We ran r2SCAN on strontium-site scandium (ScSr) in SnSr2O4 [P42/ncm] (1 out of 8) and found that its ΔE_sub is 0.74 eV.
When indium-site tantalum (TaIn) in Bi2Te3-type In2Te3 [R-3m] (with 7.14% tantalum) is calculated with MS1, the density of states within about 0.4 eV of the Fermi energy is 0.271 states/eV per atom.
When a RhHf3S6(11-20) slab [R-3] (6.1 Å thick film) is calculated with PBEsol, the work function Φ is 4.94 eV.
We ran SevenNet-l3i5+D3(BJ) (machine-learned potential) on Mg3Ca2SrO6 [C2/m] and found that its bulk modulus B0 is 114 GPa.
When a neutral vacancy on the fluorine sublattice (VF) in AgNaF6 [R-3] (32-atom simulation cell) is calculated with r2SCAN, the largest displacement of a host atom is 0.666 Å.
When neutral niobium on the indium site (NbIn) in InRu3Nb2 [P4/mmm] (pure-element reservoirs, 24-atom supercell) is calculated with PET-OMAD-S (machine-learned potential), the formation energy is 0.46 eV.
We ran GAM on the (100) surface of In5AsSb4 [I-4] (20.3 Å film) (remark: doubtful: it includes the strain energy of another functional's geometry) and found that its γ_surf is 0.43 J m⁻².
We ran LDA on a sheet of MoW2S6 [Cm] (1 monolayer) and found that its calculated smallest valence-to-conduction band gap at the same k-point is 1.711 eV.
We ran WC on a CrTiC(11-20) slab [R3m] (10.3 Å thick film) (remark: doubtful: it includes the strain energy of another functional's geometry) and found that its γ_surf is 3.05 J m⁻².
When CdZn2S2Se [Cmc21] is calculated with r2SCAN, the energy at which optical absorption first reaches 10 per micrometre is 3.690 eV, the reflectivity at 589 nm is 20.88 %, the real part of the complex refractive index at 589 nm is 2.683, the extinction coefficient κ (λ = 589 nm) is 0.031, the real part of the complex refractive index at 193 nm is 2.534 and the extinction coefficient κ (λ = 193 nm) is 1.485.
We ran LDA on a neutral vacancy on the selenium sublattice (VSe) (site 6 of 7) in GeGa4Se7 [Pc] (pure-element reservoirs, 48-atom supercell) (remark: doubtful: it includes the strain energy of another functional's geometry) and found that its formation energy is 1.98 eV.
When a neutral phosphorus interstitial (P(i)) in B4PAs2Sb [Pmm2] (64-atom simulation cell) is calculated with r2SCAN, the calculated maximum gap around the Fermi energy is 0.795 eV and the calculated ε(lowest unoccupied) − ε(highest occupied) is 0.000 eV.
We ran r2SCAN on a neutral vacancy on the aluminum sublattice (VAl) (site 2 of 2) in Al3Sc4N7 [C2/m] (42-atom simulation cell) (remark: doubtful: the moment doesn't fit the electron count, so bands are partly filled on this k-mesh) and found that its net spin magnetization integrated over the cell is 1.488 μB and its maximum site-projected spin moment is 0.298 μB.
We ran r²SCAN+D3(BJ) on a sheet of ordered WS1.5Te0.5 [P2/m] (3-layer) (remark: doubtful) and found that its EA is 3.49 eV.
When RhCaP [P213] is calculated with r2SCAN, the a-axis length is 6.167 Å, the theoretical density is 4.926 g cm⁻³, the mean distance to the closest neighbouring atom is 2.507 Å and the shortest interatomic contact is 2.247 Å.
We ran r²SCAN+rVV10 on silicon-site boron (BSi) in ZnCu2SiSe4 [Pmn21] (1 out of 4) and found that its ΔE_sub is 1.06 eV.
We ran r²SCAN+D4 on a neutral vacancy on the selenium sublattice (VSe) (site 3 of 3) in HgCd5SSe5 [R3] (pure-element reservoirs, 24-atom supercell) (remark: doubtful: it includes the strain energy of another functional's geometry) and found that its formation energy is 2.55 eV.
When a neutral aluminum interstitial (Al(i)) in Al2Co [P4/mmm] (24-atom simulation cell) is calculated with HSE06, the density of states within about 0.4 eV of the Fermi energy is 0.337 states/eV per atom.
We ran r2SCAN on ordered Cd0.5Zn0.5Se0.5Te0.5 [P1] and found that its calculated maximum gap around the Fermi energy is 1.032 eV and its calculated ε(lowest unoccupied) − ε(highest occupied) is 1.032 eV.
When gold-site gallium (GaAu) in AuGeAs2 [I-42d] (1 out of 8) is calculated with r2SCAN, the density of states within about 0.4 eV of the Fermi energy is 0.353 states/eV per atom.
When LaPt2Zn4 [P42/mnm] is calculated with r2SCAN, the a-axis length is 7.623 Å, the lattice constant c is 4.234 Å, the theoretical density is 10.67 g cm⁻³, the mean distance to the closest neighbouring atom is 2.646 Å and the shortest interatomic contact is 2.585 Å.
When an ordered Sn0.5Ge0.5Se0.5Te0.5(0 1 0) slab [R3m] (4.2 Å thick film) is calculated with HISS, the EA is 3.73 eV.
We ran HISS on a PtK2As2(1 0 0) slab [Cmcm] (6.3 Å thick film) and found that its valence band maximum below the vacuum level is 2.17 eV.
We ran r2SCAN on a neutral vacancy on the gallium sublattice (VGa) (next to 3 As and 1 Sb) in Ga6P2AsSb3 [P3m1] (pure-element reservoirs, 36-atom supercell) and found that its formation energy is 2.86 eV.
When the (110) surface of YGe3 [Cmcm] (7.8 Å film) is calculated with HSE06, the density of states within about 0.2 eV of the Fermi energy is 0.444 states/eV per atom.
When ZrGe2N4 [Cc] is calculated with LDA, the calculated maximum gap around the Fermi energy is 1.516 eV and the calculated ε(lowest unoccupied) − ε(highest occupied) is 1.516 eV.
We ran MACE-MPA-0 (machine-learned potential) on vanadium-site hafnium (Hf(V)) (site 1 of 3) in MoV5 [P-3m1] (1 out of 30) and found that its ΔE_sub is 1.10 eV.
We ran MS-B86bl on a neutral vacancy on the titanium sublattice (VTi) in ordered Zr0.5Ti0.5CuSi2 [P4mm] (pure-element reservoirs, 32-atom supercell) (remark: doubtful: it includes the strain energy of another functional's geometry) and found that its formation energy is 3.73 eV.
In the lab, Pd4S (P-421c) shows a formation enthalpy of -16.5 kcal/mol (298 K). We ran MS0 on Pd4S [P-421c] (remark: doubtful: it includes the strain energy of another functional's geometry) and found that its E_form is -0.13 eV/atom.
When VZnAgO4 [I-4] is calculated with HSE06, the calculated smallest valence-to-conduction band gap at the same k-point is 4.114 eV.
We ran optPBE-vdW on Ni substituting for Al in AuAl [I4/mcm] (1 in 16) (remark: doubtful: it includes the strain energy of another functional's geometry) and found that its ΔE_sub is 1.32 eV.
We ran r2SCAN on a (110) film of CuScSe2 (~11 Å thick, indexed on the ordered crystal's axes) and found that its EA is 4.16 eV.